Computed values

CoFe3Nb2 [P63/mmc], copper substituting for iron, 1 in 18 / BEEF-vdW / D(E) averaged from about 0.4 eV below to about 0.4 eV above E_F 1.357 states/eV per atom / spin polarization P close to the Fermi level -6.88 % / net μ_spin per cell 31.56 μB / maximum local spin moment 1.840 μB